Computed values

With HSE06 hybrid DFT, we obtain for Li2AuCu3 (P4/mmm) (on the lattice of Pd2AuCu3) a density of states N(E) averaged over approximately EF ± 0.2 eV of 0.266 states/eV per atom.
With HSE06 hybrid DFT, we obtain for TiCu3 (Fm-3m) a density of states N(E) averaged over approximately EF ± 0.2 eV of 0.657 states/eV per atom, an avg. Fermi velocity vF of 3.984 10⁵ m/s, a Voigt–Reuss–Hill shear modulus of 35.86 GPa, an E_VRH of 99.11 GPa, an elastic constant C11 of 151.1 GPa and an elastic constant C12 of 134.2 GPa.
With BEEF-vdW, we obtain for WMo2STe3Se2 (Cm) a cell volume per atom of 24.8 Å³/atom.
Calculations on BeAg2SnTe4 (I-42m) (+0.75% shear strain between [100] and [001]) with DFT-LDA yield a calculated band gap of 0.00 eV.
With r2SCAN+SOC, we obtain for MoRh (Cmmm) a formation energy per atom of -0.18 eV atom⁻¹.
Calculations on Ti6HfNb2In3 (Cmmm) with DFT-LDA yield a density of states N(E) averaged over approximately EF ± 0.4 eV of 1.221 states/eV per atom.
With DFT (PBEsol), we obtain for Ca3LaAl8 (P3m1) a lowest optical phonon frequency at Γ (imaginary shown as negative) of 106.0 cm^-1, a phonon-limited basal-plane resistivity at 300 K of 32.60 μΩ-cm, a phonon-limited resistivity along the c axis at 300 K of 33.19 μΩ-cm, a λep of 0.394 and an electron mean free path at 300 K of 6.176 nm.
Calculations on CaPdH6 (R-3m) with HSE06 hybrid DFT yield a calculated minimum direct band gap of 3.561 eV.